First-principles data

monoclinic HfO$_{2}$ (P2$_{1}$/c), Cu incorporated on the Hf sublattice ($\mathrm{Cu_{Hf}}$), spin magnetic moments of 2 and 1 μB in charge states -1 and -2, respectively, metastable in charge state -2 / DD-r²SCAN (remark: the spin is unsure; the host also self-traps holes; such values missed their lab check) / photon energy of vertical emission on hole capture at charge -2, if radiative 1.18 eV / vertical photoionization energy for hole emission from charge state -1 3.19 eV